Computed values

* hexagonal NaTaS2 (space group P-6m2): r2SCAN formation energy -1.3 eV per atom
* TiSnF8 (space group P2): r2SCAN+rVV10 volume 13 Å³ per atom